Calculated properties

Formula & System & Method & Remark & Result \\
\hline
amorphous ternary oxide containing gallium and zinc in a mole ratio of 5 to 1 & O atom (bonded to 2 Ga and 1 Zn; 3.06 Å from the defect) at an O vacancy with one H 2.2 Å away (charge -1; as H on metal; the missing O was bonded to 2 Ga and 1 Zn; the metals nearest to the vacant site are Ga at 1.6 Å, Ga at 1.7 Å, Zn at 2.4 Å, Ga at 3.0 Å and Ga at 3.1 Å) & r²SCAN & not checked against measurements; a learned potential made the glass; metals trap two of the electrons; without the cell's charged background, about 0.2 eV higher per unit of positive charge; with the core hole its sign may differ & initial-state ΔBE(O 1s) vs. the O mean in the defect-free film 0.31 eV; initial-state O 1s core-level shift (CLS) from the same atom's binding energy in the pristine structure 0.21 eV \\
amorphous ternary oxide containing indium and gallium in a mole ratio of 1 to 1 & O atom (neighbours Ga at 1.89 Å (which has 5 O), Ga at 2.00 Å (5 O), In at 2.18 Å (7 O), In at 2.29 Å (6 O)), quenched sample no. 8, free of defects & r²SCAN & not checked against measurements; a learned potential made the glass & initial-state ΔBE(O 1s) vs. the O mean in the defect-free film -0.09 eV \\
amorphous InGaZnO_x (In/Ga/Zn molar ratio 3/1/1) & O vacancy holding two H (charge 0) & r²SCAN & not checked against measurements; a learned potential made the glass; with the core hole its sign may differ; some sites aren't minima in HSE06; some sites include a lasting rearrangement of the glass & initial-state O 1s ⟨E$_B$(with defect) − E$_B$(without defect)⟩ over the same O atoms within 4 Å of the defect (average of 8 sites) 0.01 eV; initial-state ΔE$_B$(O 1s) (mean for the defect's O neighbors within 4 Å, referenced to the same atoms in the defect-free cell, lowest of 8 sites) -0.21 eV; initial-state O 1s core-level shift (CLS) in binding energy, averaged over O within a 4 Å radius of the defect versus the same atoms in the pristine host, highest among 8 defect sites 0.20 eV; 1σ spread of the initial-state O 1s core-level shift over 8 defect sites, each averaged over all O within 4 Å of the defect, referenced to the same atoms without the defect 0.12 eV \\
amorphous InGaZnO_x (In/Ga/Zn molar ratio 3/2/1) & O atom (bonded to 2 In, 1 Ga and 1 Zn; 3.42 Å from the defect) at an O vacancy (charge 0; the missing O was bonded to 2 In, 1 Ga and 1 Zn; nearest metals In at 1.7 Å, Ga at 1.8 Å, Zn at 2.2 Å, In at 2.4 Å and In at 3.4 Å) & r²SCAN & not checked against measurements; a learned potential made the glass; with the core hole its sign may differ & initial-state ΔBE(O 1s) vs. the O mean in the defect-free film -0.15 eV; initial-state O 1s core-level shift (CLS) from the same atom's binding energy in the pristine structure 0.09 eV \\
amorphous InGaZnO_x (In/Ga/Zn molar ratio 1/1/2) & O atom (bonded to 3 In and 1 Zn; 2.90 Å from the defect) at interstitial H (charge -1; as a hydroxyl; nearest metals Zn at 2.2 Å, In at 2.4 Å, Zn at 2.4 Å, Zn at 2.7 Å and Zn at 3.0 Å) & r²SCAN & not checked against measurements; a learned potential made the glass; it may ionize in a larger cell; metals trap two of the electrons, and in HSE06 such forms are almost never as stable as charge +1; without the cell's charged background, about 0.2 eV higher per unit of positive charge; with the core hole its sign may differ & initial-state ΔBE(O 1s) vs. the O mean in the defect-free film -0.28 eV; initial-state O 1s core-level shift (CLS) from the same atom's binding energy in the pristine structure -0.03 eV \\
amorphous In-Zn oxide (In:Zn = 1:5) & O atom (bonded to 4 Zn; 3.18 Å from the defect) at interstitial H (charge -1; as H on metal; nearest metals Zn at 1.7 Å, Zn at 1.7 Å, Zn at 1.9 Å, Zn at 3.1 Å and Zn at 3.2 Å) & r²SCAN & not checked against measurements; a learned potential made the glass; usually not the lowest form at this charge; without the cell's charged background, about 0.2 eV higher per unit of positive charge; with the core hole its sign may differ & initial-state ΔBE(O 1s) vs. the O mean in the defect-free film -0.05 eV; initial-state O 1s core-level shift (CLS) from the same atom's binding energy in the pristine structure 0.13 eV \\
In$_2$O$_3$ with an amorphous structure & O atom (bonded to 4 In; 2.49 Å from the defect) at an O vacancy holding two H (charge 0; as two H on metals; the missing O was bonded to 4 In; nearest metals In at 2.0 Å, In at 2.2 Å, In at 2.3 Å, In at 2.4 Å and In at 3.3 Å) & r²SCAN & not checked against measurements; a learned potential made the glass; with the core hole its sign may differ & initial-state ΔBE(O 1s) vs. the O mean in the defect-free film -0.05 eV; initial-state O 1s core-level shift (CLS) from the same atom's binding energy in the pristine structure 0.17 eV \\
amorphous InGaZnO_x (In/Ga/Zn molar ratio 1/2/1) & O atom (bonded to 1 In, 1 Ga and 1 Zn; 2.78 Å from the defect) at an O vacancy (charge +2; the missing O was bonded to 2 Ga and 1 Zn; nearest metals Ga at 2.5 Å, Zn at 2.7 Å, Ga at 2.7 Å, Ga at 2.9 Å and Ga at 3.1 Å) & r²SCAN & not checked against measurements; a learned potential made the glass; without the cell's charged background, about 0.2 eV higher per unit of positive charge; with the core hole its sign may differ & initial-state ΔBE(O 1s) vs. the O mean in the defect-free film -0.16 eV; initial-state O 1s core-level shift (CLS) from the same atom's binding energy in the pristine structure 0.18 eV \\
amorphous ternary oxide containing indium and gallium in a mole ratio of 2 to 1 & O atom (bonded to 2 In and 2 Ga; 3.41 Å from the defect) at an O vacancy (charge 0; the missing O was bonded to 4 In; nearest metals In at 1.7 Å, In at 1.9 Å, In at 2.3 Å, In at 2.4 Å and Ga at 3.5 Å) & r²SCAN & not checked against measurements; a learned potential made the glass; it may ionize in a larger cell; with the core hole its sign may differ & initial-state ΔBE(O 1s) vs. the O mean in the defect-free film 0.15 eV; initial-state O 1s core-level shift (CLS) from the same atom's binding energy in the pristine structure 0.09 eV \\
amorphous In-Zn oxide (In:Zn = 1:1) & O atom (bonded to 2 In and 1 Zn; 3.18 Å from the defect) at interstitial H (charge +1; as a hydroxyl; nearest metals In at 2.6 Å, Zn at 2.6 Å, In at 2.6 Å, In at 2.7 Å and In at 3.2 Å) & r²SCAN & not checked against measurements; a learned potential made the glass; without the cell's charged background, about 0.2 eV higher per unit of positive charge; with the core hole its sign may differ & initial-state ΔBE(O 1s) vs. the O mean in the defect-free film -0.25 eV; initial-state O 1s core-level shift (CLS) from the same atom's binding energy in the pristine structure -0.21 eV \\
InGaZnO$_4$ with an amorphous structure & O atom (bonded to 2 In and 2 Zn; 3.85 Å from the defect) at an O vacancy with one H 2.7 Å away (charge -1; as H on metal; the missing O was bonded to 1 In and 2 Zn; the metals nearest to the vacant site are Zn at 1.2 Å, Zn at 1.8 Å, In at 2.3 Å, Ga at 2.9 Å and Ga at 2.9 Å) & r²SCAN & not checked against measurements; a learned potential made the glass; metals trap two of the electrons, and in HSE06 such forms are almost never as stable as charge +1; without the cell's charged background, about 0.2 eV higher per unit of positive charge; with the core hole its sign may differ & initial-state ΔBE(O 1s) vs. the O mean in the defect-free film -0.36 eV; initial-state O 1s core-level shift (CLS) from the same atom's binding energy in the pristine structure -0.02 eV \\
amorphous In-Ga-Zn oxide (In:Ga:Zn = 2:3:1) & O atom (bonded to 2 Ga and 2 Zn; 3.09 Å from the defect) at interstitial H (charge +1; as a hydroxyl; nearest metals In at 2.5 Å, In at 2.6 Å, In at 2.8 Å, In at 2.9 Å and Ga at 3.1 Å) & r²SCAN & not checked against measurements; a learned potential made the glass; without the cell's charged background, about 0.2 eV higher per unit of positive charge; with the core hole its sign may differ & initial-state ΔBE(O 1s) vs. the O mean in the defect-free film 0.62 eV; initial-state O 1s core-level shift (CLS) from the same atom's binding energy in the pristine structure -0.02 eV \\
Ga$_2$O$_3$ with an amorphous structure & O atom (bonded to 3 Ga; 2.32 Å from the defect) at an O vacancy (charge +2; the missing O was bonded to 4 Ga; nearest metals Ga at 2.0 Å, Ga at 2.1 Å, Ga at 2.5 Å, Ga at 2.7 Å and Ga at 3.1 Å) & r²SCAN & not checked against measurements; a learned potential made the glass; without the cell's charged background, about 0.2 eV higher per unit of positive charge; with the core hole its sign may differ & initial-state ΔBE(O 1s) vs. the O mean in the defect-free film 0.13 eV; initial-state O 1s core-level shift (CLS) from the same atom's binding energy in the pristine structure 0.46 eV \\
amorphous InGaZnO_x (In/Ga/Zn molar ratio 1/4/1) & O atom (of a hydroxyl; neighbours Ga at 1.95 Å (which has 4 O), Zn at 2.23 Å (5 O), In at 2.42 Å (5 O); H at 0.984 Å; 0.98 Å from the defect) at an O vacancy holding two H (charge +2; as one H on metal and a hydroxyl; the missing O was bonded to 1 In, 1 Ga and 1 Zn; nearest metals Ga at 2.0 Å, In at 2.2 Å, Zn at 2.2 Å, Ga at 3.2 Å and Ga at 3.8 Å) & r²SCAN & not checked against measurements; a learned potential made the glass; without the cell's charged background, about 0.2 eV higher per unit of positive charge; with the core hole its sign may differ & initial-state ΔBE(O 1s) vs. the O mean in the defect-free film 1.05 eV; initial-state O 1s core-level shift (CLS) from the same atom's binding energy in the pristine structure 1.35 eV \\
amorphous InGaZnO_x (In/Ga/Zn molar ratio 1/3/6) & O atom (bonded to 1 Ga and 3 Zn; 3.50 Å from the defect) at an O vacancy (charge +2; the missing O was bonded to 4 Zn; nearest metals Zn at 2.4 Å, Zn at 2.8 Å, Zn at 3.0 Å, Zn at 3.1 Å and Ga at 3.6 Å) & r²SCAN & not checked against measurements; a learned potential made the glass; includes a lasting rearrangement of the glass; without the cell's charged background, about 0.2 eV higher per unit of positive charge; with the core hole its sign may differ & initial-state ΔBE(O 1s) vs. the O mean in the defect-free film 0.91 eV; initial-state O 1s core-level shift (CLS) from the same atom's binding energy in the pristine structure 0.48 eV \\
amorphous ternary oxide containing indium and zinc in a mole ratio of 5 to 1 & O atom (bonded to 4 In; 3.65 Å from the defect) at an O vacancy (charge 0; the missing O was bonded to 3 In; nearest metals In at 1.5 Å, In at 1.9 Å, In at 2.7 Å, In at 2.8 Å and Zn at 2.9 Å) & r²SCAN & not checked against measurements; a learned potential made the glass; with the core hole its sign may differ & initial-state ΔBE(O 1s) vs. the O mean in the defect-free film 0.21 eV; initial-state O 1s core-level shift (CLS) from the same atom's binding energy in the pristine structure 0.11 eV \\
amorphous ternary oxide containing gallium and zinc in a mole ratio of 1 to 2 & O atom (bonded to 2 Ga and 1 Zn; 2.68 Å from the defect) at an O vacancy holding one H (charge -1; as H on metal; the missing O was bonded to 1 Ga and 3 Zn; nearest metals Ga at 1.7 Å, Zn at 1.9 Å, Zn at 2.1 Å, Zn at 2.3 Å and Ga at 3.5 Å) & r²SCAN & not checked against measurements; a learned potential made the glass; metals trap two of the electrons, and in HSE06 such forms are almost never as stable as charge +1; without the cell's charged background, about 0.2 eV higher per unit of positive charge; with the core hole its sign may differ & initial-state ΔBE(O 1s) vs. the O mean in the defect-free film -0.07 eV; initial-state O 1s core-level shift (CLS) from the same atom's binding energy in the pristine structure -0.17 eV \\
amorphous ternary oxide containing indium and gallium in a mole ratio of 1 to 2 & O atom (bonded to 3 Ga; 3.21 Å from the defect) at an O vacancy holding two H (charge +2; as one H on metal and a hydroxyl; the missing O was bonded to 2 In and 1 Ga; nearest metals Ga at 1.9 Å, In at 2.7 Å, Ga at 3.0 Å, Ga at 3.2 Å and In at 3.4 Å) & r²SCAN & not checked against measurements; a learned potential made the glass; without the cell's charged background, about 0.2 eV higher per unit of positive charge; with the core hole its sign may differ & initial-state ΔBE(O 1s) vs. the O mean in the defect-free film 0.01 eV; initial-state O 1s core-level shift (CLS) from the same atom's binding energy in the pristine structure 0.19 eV \\
amorphous InGaZnO_x (In/Ga/Zn molar ratio 5/1/6) & O atom (bonded to 4 In; 2.54 Å from the defect) at an O vacancy holding two H (charge +2; as one H on metal and a hydroxyl; the missing O was bonded to 1 In and 2 Zn; nearest metals Zn at 1.9 Å, Zn at 2.0 Å, In at 2.2 Å, Zn at 2.7 Å and Zn at 3.1 Å) & r²SCAN & not checked against measurements; a learned potential made the glass; without the cell's charged background, about 0.2 eV higher per unit of positive charge; with the core hole its sign may differ & initial-state ΔBE(O 1s) vs. the O mean in the defect-free film 0.12 eV; initial-state O 1s core-level shift (CLS) from the same atom's binding energy in the pristine structure 0.08 eV \\
amorphous ternary oxide containing indium and zinc in a mole ratio of 2 to 1 & O atom (bonded to 3 In; 1.93 Å from the defect) at interstitial H (charge -1; as a hydroxyl; nearest metals Zn at 2.4 Å, Zn at 2.5 Å, In at 2.7 Å, In at 2.8 Å and In at 3.0 Å) & r²SCAN & not checked against measurements; a learned potential made the glass; metals trap two of the electrons, and in HSE06 such forms are almost never as stable as charge +1; includes a lasting rearrangement of the glass; without the cell's charged background, about 0.2 eV higher per unit of positive charge; with the core hole its sign may differ & initial-state ΔBE(O 1s) vs. the O mean in the defect-free film 0.12 eV; initial-state O 1s core-level shift (CLS) from the same atom's binding energy in the pristine structure 0.17 eV \\
amorphous In-Ga-Zn oxide (In:Ga:Zn = 4:1:1) & O atom (bonded to 1 In, 1 Ga and 2 Zn; to 1 In, 1 Ga and 1 Zn without the defect; 3.55 Å from the defect) at an O vacancy with one H 3.5 Å away (charge -1; as H on metal; the missing O was bonded to 2 In and 1 Ga; the metals nearest to the vacant site are In at 1.7 Å, In at 1.8 Å, In at 2.1 Å, In at 3.0 Å and In at 3.6 Å) & r²SCAN & not checked against measurements; a learned potential made the glass; it may ionize in a larger cell; metals trap two of the electrons, and in HSE06 such forms are almost never as stable as charge +1; without the cell's charged background, about 0.2 eV higher per unit of positive charge; with the core hole its sign may differ & initial-state ΔBE(O 1s) vs. the O mean in the defect-free film 0.19 eV; initial-state O 1s core-level shift (CLS) from the same atom's binding energy in the pristine structure -0.10 eV \\
amorphous In-Ga-Zn oxide (In:Ga:Zn = 2:1:1) & O atom (bonded to 1 In and 2 Ga; 3.60 Å from the defect) at an O vacancy with one H 3.4 Å away (charge -1; as H on metal; the missing O was bonded to 3 In and 1 Zn; the metals nearest to the vacant site are Ga at 1.6 Å, In at 1.7 Å, In at 2.4 Å, Zn at 3.0 Å and In at 3.6 Å) & r²SCAN & not checked against measurements; a learned potential made the glass; metals trap two of the electrons, and in HSE06 such forms are almost never as stable as charge +1; without the cell's charged background, about 0.2 eV higher per unit of positive charge; with the core hole its sign may differ & initial-state ΔBE(O 1s) vs. the O mean in the defect-free film 0.23 eV; initial-state O 1s core-level shift (CLS) from the same atom's binding energy in the pristine structure 0.04 eV \\
amorphous In-Ga oxide (In:Ga = 3:1) & O atom (bonded to 3 In; to 4 In without the defect; 3.06 Å from the defect) at interstitial H (charge -1; as a hydroxyl; nearest metals In at 2.6 Å, In at 2.6 Å, In at 2.7 Å, In at 2.7 Å and In at 3.1 Å) & r²SCAN & not checked against measurements; a learned potential made the glass; metals trap two of the electrons, and in HSE06 such forms are almost never as stable as charge +1; includes a lasting rearrangement of the glass; without the cell's charged background, about 0.2 eV higher per unit of positive charge; with the core hole its sign may differ & initial-state ΔBE(O 1s) vs. the O mean in the defect-free film -0.27 eV; initial-state O 1s core-level shift (CLS) from the same atom's binding energy in the pristine structure -0.54 eV \\
amorphous ternary oxide containing indium and zinc in a mole ratio of 1 to 3 & O atom (bonded to 1 In and 3 Zn; 2.73 Å from the defect) at interstitial H (charge +1; as a hydroxyl; nearest metals Zn at 2.4 Å, Zn at 2.4 Å, Zn at 2.6 Å, In at 2.6 Å and In at 2.9 Å) & r²SCAN & not checked against measurements; a learned potential made the glass; without the cell's charged background, about 0.2 eV higher per unit of positive charge; with the core hole its sign may differ & initial-state ΔBE(O 1s) vs. the O mean in the defect-free film 0.38 eV; initial-state O 1s core-level shift (CLS) from the same atom's binding energy in the pristine structure 0.04 eV \\
amorphous InGaZnO_x (In/Ga/Zn molar ratio 3/1/2) & O atom (bonded to 3 In and 1 Zn; 2.80 Å from the defect) at an O vacancy with one H 2.1 Å away (charge -1; as H on metal; the missing O was bonded to 3 In; the metals nearest to the vacant site are In at 1.8 Å, In at 2.1 Å, In at 2.5 Å, In at 3.7 Å and In at 3.7 Å) & r²SCAN & not checked against measurements; a learned potential made the glass; the structure isn't a minimum in HSE06; it may ionize in a larger cell; metals trap two of the electrons, and in HSE06 such forms are almost never as stable as charge +1; without the cell's charged background, about 0.2 eV higher per unit of positive charge; with the core hole its sign may differ & initial-state ΔBE(O 1s) vs. the O mean in the defect-free film 0.03 eV; initial-state O 1s core-level shift (CLS) from the same atom's binding energy in the pristine structure 0.11 eV \\
amorphous ternary oxide containing gallium and zinc in a mole ratio of 1 to 5 & O atom (bonded to 1 Ga and 3 Zn; to 1 Ga and 2 Zn without the defect; 3.87 Å from the defect) at an O vacancy (charge 0; the missing O was bonded to 1 Ga and 3 Zn; nearest metals Ga at 1.6 Å, Zn at 1.7 Å, Zn at 2.6 Å, Zn at 2.8 Å and Ga at 3.2 Å) & r²SCAN & not checked against measurements; a learned potential made the glass; with the core hole its sign may differ & initial-state ΔBE(O 1s) vs. the O mean in the defect-free film 0.11 eV; initial-state O 1s core-level shift (CLS) from the same atom's binding energy in the pristine structure 0.27 eV \\
amorphous InGaZnO_x (In/Ga/Zn molar ratio 2/1/2) & O atom (bonded to 2 Ga and 2 Zn; 3.31 Å from the defect) at an O vacancy holding two H (charge +2; as one H on metal and a hydroxyl; the missing O was bonded to 2 In and 1 Zn; nearest metals In at 1.8 Å, Zn at 2.5 Å, Zn at 2.7 Å, In at 2.8 Å and Zn at 3.2 Å) & r²SCAN & not checked against measurements; a learned potential made the glass; the structure isn't a minimum in HSE06; includes a lasting rearrangement of the glass; without the cell's charged background, about 0.2 eV higher per unit of positive charge; with the core hole its sign may differ & initial-state ΔBE(O 1s) vs. the O mean in the defect-free film 0.56 eV; initial-state O 1s core-level shift (CLS) from the same atom's binding energy in the pristine structure 0.21 eV \\
amorphous ternary oxide containing gallium and zinc in a mole ratio of 1 to 1 & O atom (bonded to 2 Ga and 1 Zn; 3.90 Å from the defect) at an O vacancy holding one H (charge +1; as H on metal; the missing O was bonded to 2 Ga and 1 Zn; nearest metals Zn at 1.9 Å, Ga at 2.0 Å, Ga at 3.1 Å, Zn at 3.3 Å and Zn at 3.5 Å) & r²SCAN & not checked against measurements; a learned potential made the glass; without the cell's charged background, about 0.2 eV higher per unit of positive charge; with the core hole its sign may differ & initial-state ΔBE(O 1s) vs. the O mean in the defect-free film 0.33 eV; initial-state O 1s core-level shift (CLS) from the same atom's binding energy in the pristine structure -0.01 eV \\
amorphous ternary oxide containing indium and gallium in a mole ratio of 1 to 5 & O atom (bonded to 1 In and 2 Ga; 3.91 Å from the defect) at an O vacancy (charge 0; the missing O was bonded to 1 In and 2 Ga; nearest metals Ga at 1.5 Å, In at 1.8 Å, Ga at 2.3 Å, Ga at 3.2 Å and Ga at 3.4 Å) & r²SCAN & not checked against measurements; a learned potential made the glass; with the core hole its sign may differ & initial-state ΔBE(O 1s) vs. the O mean in the defect-free film 0.10 eV; initial-state O 1s core-level shift (CLS) from the same atom's binding energy in the pristine structure -0.03 eV \\
amorphous In-Ga-Zn oxide (In:Ga:Zn = 1:1:4) & O atom (bonded to 2 In and 2 Zn; 3.34 Å from the defect) at interstitial H (charge -1; as a hydroxyl; nearest metals Ga at 2.5 Å, Zn at 2.6 Å, Zn at 2.6 Å, Zn at 2.9 Å and Ga at 2.9 Å) & r²SCAN & not checked against measurements; a learned potential made the glass; it may ionize in a larger cell; metals trap two of the electrons, and in HSE06 such forms are almost never as stable as charge +1; without the cell's charged background, about 0.2 eV higher per unit of positive charge; with the core hole its sign may differ & initial-state ΔBE(O 1s) vs. the O mean in the defect-free film 0.02 eV; initial-state O 1s core-level shift (CLS) from the same atom's binding energy in the pristine structure -0.42 eV \\
amorphous Ga-Zn oxide (Ga:Zn = 2:1) & O atom (bonded to 2 Ga and 2 Zn; to 1 Ga and 2 Zn without the defect; 3.72 Å from the defect) at interstitial H (charge +1; as a hydroxyl; nearest metals Ga at 2.3 Å, Zn at 2.4 Å, Ga at 2.5 Å, Ga at 2.5 Å and Zn at 2.6 Å) & r²SCAN & not checked against measurements; a learned potential made the glass; without the cell's charged background, about 0.2 eV higher per unit of positive charge; with the core hole its sign may differ & initial-state ΔBE(O 1s) vs. the O mean in the defect-free film -0.64 eV; initial-state O 1s core-level shift (CLS) from the same atom's binding energy in the pristine structure 0.20 eV \\
amorphous InGaZnO_x (In/Ga/Zn molar ratio 2/1/3) & O atom (bonded to 2 In and 2 Zn; 3.82 Å from the defect) at interstitial H (charge -1; as a hydroxyl; nearest metals Zn at 2.5 Å, In at 2.5 Å, Zn at 2.5 Å, Zn at 2.6 Å and In at 2.7 Å) & r²SCAN & not checked against measurements; a learned potential made the glass; it may ionize in a larger cell; metals trap two of the electrons, and in HSE06 such forms are almost never as stable as charge +1; without the cell's charged background, about 0.2 eV higher per unit of positive charge; with the core hole its sign may differ & initial-state ΔBE(O 1s) vs. the O mean in the defect-free film -0.23 eV; initial-state O 1s core-level shift (CLS) from the same atom's binding energy in the pristine structure -0.04 eV \\